- (2×1)-reconstructed Si(100) surface with each dimer bearing one H and one OH, the latter always on the same side of the row, and then 1.7 × 10¹⁴ cm⁻² of F put in place of OH, recoil ejection of F from the surface, F coordinated to 1 Si of the surface, topmost atom 0.66 Å higher, F kicked straight out along the normal, lateral cell area 1.18 nm², 0 K: r2SCAN+rVV10 on r2SCAN geometries (remark: the same calculation in r2SCAN missed its lab check on differences between elements' cohesive energies) frozen-atom removal energy (to take neutral F far away with every atom frozen) 5.83 eV
- the reaction C2H4* → 2 CH2* on Al-terminated γ-TiAl(110): harmonic transition-state theory on RPBE//rev-vdW-DF2 (remark: the reactant is unbound in this method, so this means little) log10 of the forward rate constant in s⁻¹ (200 °C) 4.1, log10 of the forward rate constant in s⁻¹ (300 °C) 5.7, log10 of the forward rate constant in s⁻¹ (400 °C) 6.9
- ethylenediamine adsorbed on α-cristobalite SiO2(101) with 4.9 single silanols per nm², associative (non-dissociative) adsorption at 0.61 nm⁻²: r2SCAN+rVV10 shortest hydrogen bond (O-H···N, from the surface's H to the acceptor) 1.63 Å, largest change in C-N bond length on adsorption 0.021 Å, largest change in C-H bond length on adsorption -0.013 Å, largest change in C-C bond length on adsorption 0.011 Å
- amorphous indium gallium zinc oxide with an atomic ratio of In:Ga:Zn = 1:4:1, O atom (bonded to 4 Ga; 3.02 Å from the defect) at interstitial H (charge +1; as a hydroxyl; nearest metals Ga at 2.4 Å, Ga at 2.5 Å, Ga at 2.6 Å, Ga at 2.6 Å and In at 2.7 Å): LAK on r2SCAN geometries (remark: such values missed their lab check; a learned potential made the glass) quadrupole coupling C_Q of ¹⁷O -2.40 MHz
- magnesium aluminate spinel (space group Fd-3m, No. 227), Cl interstitial (Cl_{i}): G0W0@r2SCAN + r2SCAN relaxation energies (remark: a lower state may be missing; not converged with the cell's size; the host's gap may be too narrow; the carriers probably lie mostly on the host's atoms; the guest may have taken a host atom's site; not checked against measurements) transition level above valence band (+1/0) 4.34 eV, transition level above valence band (0/-1) 4.17 eV
- 4H-SiC (space group P63mc), As on Si's site next to interstitial H, 4H polytype, charge +1, spin 1/2, on the quasi-cubic site of Si, about Cs symmetry, nucleus: Si with 4 C at 1.87 to 1.88 Å and 1 H at 2.10 Å, 3.23 Å from the atom with the most spin, mean of 2 alike: PBEsol on HSE06 geometries (remark: this charge is never the stable one; the isotropic part lacks core polarization) isotropic ²⁹Si hyperfine coupling a -34.0 MHz, axial ²⁹Si hyperfine coupling b (A∥ = a + 2b) -1.14 MHz
- amorphous InGaZnO4 (cooled at 270 K/ps), O atom (bonded to 2 In and 1 Zn at 1.93 to 2.05 Å), defect-free, quenched sample 8: r2SCAN with semicore states (remark: such values missed their lab check; a learned potential made the glass) quadrupole coupling C_Q of ¹⁷O 4.33 MHz
- WSi2 (space group I4/mmm), free-standing 0.58 nm diameter [110] nanowire, 9 atoms per repeat, as W3Si6: RPBE on rescaled r2SCAN geometries (remark: partly reconstructed from the ideal cut) largest atomic magnetic moment 0.33 μB, lowest atomic magnetic moment (negative if opposed to the largest) 0.00 μB, net sum of the atomic magnetic moments (per 9-atom cell) 0.85 μB
- bare α-Al2O3(0001), recoil ejection of Al from the surface, Al sitting 1.01 Å below the top atom, 6-fold coordinated to substrate O, one run after a 25.2 eV kick straight out along the normal, lateral cell area 1.37 nm², 0 K: r2SCAN molecular dynamics gain in potential energy (at 34.21 fs) 13.78 eV, gain in potential energy (at 40.36 fs) 15.10 eV, gain in potential energy (at 48.51 fs) 16.46 eV, gain in potential energy (at 56.12 fs) 17.15 eV, gain in potential energy (at 66.42 fs) 18.57 eV, gain in potential energy (at 78.17 fs) 20.10 eV
- atomic O adsorbed on bare monoclinic HfO2(001), coverage of 0.95 nm⁻²: HSE06-D3//r2SCAN+rVV10 (remark: not checked against measurements; the surface is metastable, as it has a lower form) adsorption energy (negative if bound) -2.82 eV, adsorption energy (against half a free O2 molecule) -0.10 eV
- bare Mo(110), reaction C4H7O* → C3H7* + CO* at a full inhibitor layer of butanoic acid (bound by nPrCOOH → C4H7O* + O* + ½ H2; 3.9 per nm²), 1.54 nm² cell: rev-vdW-DF2//r2SCAN+rVV10 (remark: r2SCAN+rVV10 missed its lab check on layers' densities and losses; the products may lie far above their lowest places) reaction energy (to the adsorbed products) 1.34 eV
- anatase (TiO2)_8 containing 6 substitutional Hf at Ti positions, one unstressed quasirandom C2/m supercell, prototype anatase axes ordered a ≤ b, constant-strain values for one domain at 0 K: r2SCAN+rVV10 with its own Born charges and ε∞ (remark: this method missed its lab check) static permittivity along a 20.4, static permittivity along b 19.7, static permittivity along c 14.0
- titanium nitride (TiN) (space group Fm-3m, No. 225), (153) surface, unreconstructed, vicinal to N-ended (111), lowest-energy edge termination in PBEsol at midway chemical potentials, whose least coordinated atom is N with 3 neighbours, with 1 fewer N atom per period than the crystal and its terraces would have: DFT-PBEsol (remark: not checked against measurements) surface energy (chemical potentials midway between the pure elements' limits) 2.7 J/m2
- CuAu-I ordered In0.5Ga0.5As, O dopant on an As site (OAs), In and Ga in alternate (001) planes (the real alloy is mostly random), charge +1, Cs symmetry, local vibrational mode: the 2nd highest of 2: DFT (r2SCAN) isotope shift of the harmonic wavenumber (¹⁸O in place of ¹⁶O at the defect's O) -20.8 cm-1
- aqueous cleavage of the Si-O bond of SiH-O at a corner of the cage Si4O6, whose other corners bear H (a cluster model of hydrogen silsesquioxane) by HF, 3 additional explicit water molecules, 1 M etchant, associative mechanism: ωB97M-V/C-PCM//B3LYP-D4 (remark: this method missed its lab check) Gibbs energy of the reactant complex relative to the separated reactants (25 °C) 36.3 kJ/mol, Gibbs energy of the first transition state relative to the separated reactants (Si-F forms and H transfer, 25 °C) 42.9 kJ/mol, Gibbs energy of the intermediate relative to the separated reactants (adduct, 25 °C) 38.1 kJ/mol, Gibbs energy of the product complex relative to the separated reactants (25 °C) -51.3 kJ/mol
- phosphosilicate glass with one P to eight Si (modelled as Si32P4O74), reaction P-O + HCl → P-Cl + H-O of one molecule with one P-O bond, at one 1.57 Å bond picked as typical, with the attacked P bonded to 4 O, and the leaving O to 1 P and 1 Si at an angle of 134° to the bond, in the product: r2SCAN+rVV10 (remark: the glass is a bond-switching model) distance from the attacked P to the leaving O 3.20 Å, distance from the attacked P to the molecule's Cl 1.97 Å, distance from the molecule's Cl to the transferred H 3.79 Å, distance from the leaving O to the transferred H 0.97 Å
- (2×2)-O_fcc/Ir(111) at θ_O = 0.25, C atom (in CH3; bonded to 3 H, and to O of the surface) of reacted AlMe2(OiPr) (split into C4H10AlO (on Ir and O) and CH3 (on O)), surface coverage 0.98 nm⁻²: PBEsol ΔSCF on r2SCAN+rVV10 geometries (remark: not checked against measurements; other products may be lower) core-level C 1s binding-energy shift (relative to C bonded to 3 H and Al in gaseous AlMe2(OiPr), after adding the adsorbate-free surface's work function) 1.52 eV
- amorphous indium gallium zinc oxide with an atomic ratio of In:Ga:Zn = 2:1:2, Zn atom (with a share of the trapped electrons; neighbours O at 1.99, 2.06 and 2.14 Å; nearest metal Zn at 2.50 Å; 1.78 Å from the defect) at an O vacancy (charge 0; the missing O was bonded to 1 In, 1 Ga and 2 Zn; nearest metals Zn at 1.6 Å, Ga at 1.8 Å, Zn at 1.8 Å, In at 2.9 Å and Zn at 3.4 Å): DFT (r2SCAN) (remark: not checked against measurements; a learned potential made the glass; with the core hole its sign may differ) initial-state Zn 1s binding-energy shift (relative to its element's mean in the defect-free film) 0.74 eV, initial-state Zn 1s binding-energy shift (relative to the same atom without the defect) 0.55 eV
- wurtzite-structure Ga0.75Sc0.25N with 8.33% of its cation sites occupied by In, stress-free, Ga32Sc12In4N48 SQS supercell, one configuration, monodomain: DFT (r2SCAN) (remark: not checked against measurements) piezoelectric constant e33 1.44 C/m², piezoelectric constant e31 -0.49 C/m², piezoelectric constant e15 -0.27 C/m², piezoelectric constant e31,f of a clamped film -1.14 C/m²
- the gas-phase oxidative addition Co(CH2CHCH2)(CO)2 + SiH4 → CoH(CH2CHCH2)(SiH3)(CO)2: ωB97X-D3(BJ) transition-state entropy at 298 K and 1 bar (relative to the separated reactants, singlet path) -156.6 J/(mol K), zero-point contribution to the transition-state enthalpy (relative to the separated reactants, singlet path) 9.3 kJ/mol
- wurtzite GaN (space group P63mc), Sn on Ga's site next to a vacancy of N, net spin 0 μB at charge +2 and 1 μB at charge +1: hybrid DFT (HSE06) (remark: such values missed their lab check) relaxation energy (charge +2, from the geometry of charge +1) 0.76 eV, Huang Rhys factor (charge +2, from the geometry of charge +1) 29, effective phonon energy (charge +2, along the +2/+1 configuration coordinate) 23 meV, effective phonon energy (charge +1, along the +2/+1 configuration coordinate) 23 meV, emission width at 0 K (hole capture at charge +1) 0.39 eV
- Pca2₁ Hf0.5Zr0.5O2 with 25% Ti on the cation sites, stress-free, Hf12Zr12Ti8O64 SQS supercell, one configuration: r2SCAN+rVV10 effective coordination number of O 3.2, mean bond length of O 2.091 Å
- gas-phase electron-impact dissociative ionization e + Zn(OAc)2 → Zn(OAc)⁺ + OAc + 2e: B2GP-PLYP-D3(BJ)//ωB97X-D3(BJ) (remark: not checked against measurements) thermochemical threshold energy at 0 K 12.38 eV
- gaseous TeCl(OiPr)⁺, doublet, cation of: chloro(isopropoxo)tellurium: ωB97X-D3(BJ) (remark: the ion is at best metastable) zero-point energy 2.716 eV